Computed values

Ru(CH2CHCHCH2)(PhEt)/purge/O2/purge/H2/purge sequence for thermal ALD of Ru on Ru(0001), doses: 10 Pa for 2 s then 100 Pa for 10 s then 100 Pa for 10 s, with 5 s purges, PhEt: ethylbenzene by a mean-field microkinetic model on RPBE//rev-vdW-DF2 (worse than guessing on published processes) (remark: this model missed its lab check; the precursor already loosens a ligand as it lands; the model has no sink for the precursor's carbon, so any that stays limits growth; self-limited growth) → net growth per cycle of ruthenium at a deposition temperature of 200 °C 0.84 atoms/nm², net growth per cycle of ruthenium at a deposition temperature of 300 °C 0.57 atoms/nm²